DFT results

PBEsol gives the (11-20) surface of GePt2SiTi2 (R3m) (film thickness 6.2 Å) a surface energy σ of 2.23 J/m².

PW91 predicts that the (10-10) surface of hexagonal CdTe (film thickness 12.1 Å) (remark: doubtful: it includes the strain energy of another functional's geometry) has a surface energy σ of 0.22 J/m².

PBE gives the (11-20) surface of CSTa2 (R-3m) (film thickness 4.9 Å) (remark: doubtful: it includes the strain energy of another functional's geometry) a surface energy σ of 1.90 J/m².

LDA gives the (010) surface of NiSb2 (Pnnm) (9.4 Å film) a surface energy σ of 1.02 J/m².

SevenNet-0 (machine-learned potential) gives the (001) surface of Al4GeO8 (C2/m) (film thickness 7.6 Å) a surface energy σ of 1.22 J/m².

PBEsol gives the (010) surface of diaspore (HAlO2) (Pnma) (5.7 Å film) a surface energy σ of 1.58 J/m². When HAlO2 (boehmite, Cmcm) is measured, the mean surface energy is 0.5 J/m².

PBEsol+D3 predicts that the (100) surface of SiC (Pmma) (9.0 Å film) (remark: doubtful: it includes the strain energy of another functional's geometry) has a surface energy σ of 1.94 J/m². Measurements on SiC (phase not stated) find a mean surface energy of 2.8 J/m² (ceramic).

WC gives the (11-20) surface of Be2CCaS (P3m1) (film thickness 5.1 Å) (remark: doubtful: it includes the strain energy of another functional's geometry) a surface energy σ of 1.09 J/m².

SevenNet-l3i5 (machine-learned potential) predicts that the (110) surface of MgO (Fm-3m) (9.0 Å film) has a surface energy σ of 2.06 J/m². In experiments on MgO (Fm-3m), the mean surface energy is 1 J/m² (298 K, in vacuum or inert gas).

PBE gives the (11-20) surface of As2GaIn2P (P3m1) (film thickness 8.4 Å) a surface energy σ of 0.48 J/m².

LDA predicts that the (001) surface of C54 Si2Ti (film thickness 4.3 Å) has a surface energy σ of 2.18 J/m².

LDA gives the (11-20) surface of NbP (P-6m2) (film thickness 4.9 Å) (remark: doubtful: it includes the strain energy of another functional's geometry) a surface energy σ of 2.65 J/m².

PBE+rVV10L predicts that the (001) surface of θ-Al2O3 (C2/m) (film thickness 21.9 Å) (remark: doubtful: it includes the strain energy of another functional's geometry) has a surface energy σ of 1.71 J/m². Measurements on Al2O3 (phase not stated) find a mean surface energy of 0.9 J/m².

PBEsol gives the (100) surface of MoSi4W (C2/m) (film thickness 3.9 Å) a surface energy σ of 2.65 J/m².

PBE+rVV10L+U gives the (10-10) surface of epsilon-OTi (film thickness 15.6 Å) (remark: doubtful: it includes the strain energy of another functional's geometry) a surface energy σ of 2.08 J/m².

PBE predicts that the (110) surface of zinc blende CdSe (F-43m) (film thickness 12.9 Å) (remark: doubtful: it includes the strain energy of another functional's geometry) has a surface energy σ of 0.26 J/m².

PBEsol predicts that the (11-20) surface of HfZr (P-6m2) (6.4 Å film) (remark: doubtful: it includes the strain energy of another functional's geometry) has a surface energy σ of 1.93 J/m².

PBEsol predicts that the (10-10) surface of Ru (film thickness 18.6 Å) has a surface energy σ of 3.45 J/m².

PBE gives the (001) surface of PtSnSe (P213) (12.7 Å film) a surface energy σ of 0.74 J/m².

LDA gives the (11-20) surface of InN2Sc (R-3m) (film thickness 14.8 Å) (remark: doubtful: it includes the strain energy of another functional's geometry) a surface energy σ of 2.43 J/m².

r2SCAN predicts that the (110) surface of Cr2In (I4/mmm) (6.4 Å film) has a surface energy σ of 1.63 J/m².

PBE gives the (001) surface of GeSiN2O (P21) (14.4 Å film) (remark: doubtful: it includes the strain energy of another functional's geometry) a surface energy σ of 1.50 J/m².

PBE+D3(BJ) predicts that the (0001) surface of hcp Zn (P63/mmc) (12.4 Å film) has a surface energy σ of 0.81 J/m². When the (0001) surface of Zn (P63/mmc) is measured, the surface energy is 0.575 J/m² (hcp, single crystal, (0001) face, cleavage).

PBE gives the (11-20) surface of C2SiTi (R3m) (film thickness 9.5 Å) (remark: doubtful: it includes the strain energy of another functional's geometry) a surface energy σ of 1.86 J/m².

PBE gives the (001) surface of CSn (Pnnm) (film thickness 5.3 Å) (remark: doubtful: it includes the strain energy of another functional's geometry) a surface energy σ of 0.58 J/m².

r2SCAN gives the (001) surface of orthorhombic perovskite AlO3Sc (film thickness 9.9 Å) (remark: doubtful: it includes the strain energy of another functional's geometry) a surface energy σ of 1.97 J/m².

SevenNet-l3i5 (machine-learned potential) predicts that the (100) surface of WMoN (I-4m2) (6.3 Å film) has a surface energy σ of 1.92 J/m².

PBEsol gives the (100) surface of GeO4Zr (I-4m2) (film thickness 3.9 Å) (remark: doubtful: it includes the strain energy of another functional's geometry) a surface energy σ of 0.77 J/m².

PBE predicts that the (010) surface of BaH2 (Pnma) (10.3 Å film) (remark: doubtful: it includes the strain energy of another functional's geometry) has a surface energy σ of 0.45 J/m².

WC gives the (001) surface of C54 Ge2Ti (Fddd) (film thickness 11.0 Å) (remark: doubtful: it includes the strain energy of another functional's geometry) a surface energy σ of 1.76 J/m².

PBEsol gives the (10-10) surface of LiGaS2 (P-3m1) (9.2 Å film) a surface energy σ of 0.52 J/m².

PBE gives the (010) surface of BiSb3Se2Te4 (Cm) (6.3 Å film) a surface energy σ of 0.27 J/m².